DFT results

Within PBEsol, N occupying an interstitial site at a ⟨100⟩ dislocation of edge character in Mo (Im-3m) (Burgers vector ⟨100⟩, line along ⟨011⟩, glide plane (011), one defect per 8.9 Å of line) (remark: the same calculation in r2SCAN missed its lab check in other metals) is found to have a defect–dislocation binding energy, positive for attraction of 2.57 eV.
Within HSE06 on r2SCAN geometries, N substituting for C at the Si-core basal-plane 30° Shockley partial in SiC (P6_3mc) (4H polytype, Burgers vector 1/3⟨1-100⟩, line along ⟨11-20⟩, glide plane (0001), core structure: glide set, with its core atoms paired along the line, one defect per 12.3 Å of line) (remark: the same calculation in r2SCAN missed its lab check in Si) is found to have a binding energy to the dislocation in charge state +1 (positive = attractive) of 0.25 eV.
Os_Rh at the 60° 1/2⟨110⟩ dislocation in Rh (Fm-3m) (Burgers vector 1/2⟨110⟩, line along ⟨110⟩, glide plane (111), one defect per 8.0 Å of line) was studied in RPBE on PBEsol geometries (remark: the same calculation in r2SCAN missed its lab check in other metals; only the best place tried, as it's hardly bound or is repelled), where its defect–dislocation binding energy, positive for attraction equals -0.01 eV.
Within r2SCAN, Co on an interstitial site at the Shockley partial with a 30° angle between Burgers vector and dislocation line in Si (Fd-3m) (Burgers vector 1/6⟨112⟩, line along ⟨110⟩, glide plane (111), core structure: glide set, with its core atoms paired along the line, one defect per 15.4 Å of line) (remark: this method missed its lab check; for the charge and state that HSE06 prefers) is found to have a binding energy to the dislocation in charge state +1 (positive = attractive) of 0.14 eV, a binding energy to the dislocation in charge state 0 (positive = attractive) of 0.64 eV and a binding energy to the dislocation in charge state -1 (positive = attractive) of 0.92 eV.